At the GGA-PBEsol level, a Sc_{Hf} center in baddeleyite-type hafnium(IV) oxide (charge -1) shows a Sc–O distance (5th nearest O atom) of 2.21 Å, a k_stretch(Sc–O) for the 5th nearest O of 1.0 eV/Å², a Sc–O distance (6th nearest O atom) of 2.25 Å, a k_stretch(Sc–O) for the 6th nearest O of -0.4 eV/Å², a Sc–O distance (7th nearest O atom) of 2.28 Å and a k_stretch(Sc–O) for the 7th nearest O of -0.2 eV/Å². At the r²SCAN level, Sc on Ga's site in beta-Ga2O3 (C2/m) (octahedral Ga site, neutral) shows a distance between Sc and its 3 nearest O neighbours of 2.04 Å, a radial force constant kr between Sc and each of its 3 nearest O neighbours of 7.3 eV/Å², a Sc–O distance (4th nearest O atom) of 2.13 Å, a k_stretch(Sc–O) for the 4th nearest O of 4.2 eV/Å², a Sc–O distance (5th to 6th nearest O atoms) of 2.18 Å and a k_stretch(Sc–O) for the 5th–6th nearest O of 2.7 eV/Å².